DFT results

AgPbSeF (space group P4/nmm), -1.5% biaxial strain in the (001) plane, other dimensions held | HSE06 | theoretical electronic band gap: 2.05 eV